Simulation summary

According to r²SCAN+rVV10, a 5-atom W cluster on bare hexagonal La2O3(0001) (lowest heaped or upright form) has a shortest W-W distance in the cluster of 2.24 angstrom, a shortest distance to a surface O atom of 1.99 angstrom, a total Bader charge of the cluster of 0.37 e, a m_s of the cluster (Hirshfeld, net) of 0.2 μB and an adhesion energy from a single-point free-cluster reference at the supported geometry (positive if bound) of 6.82 eV.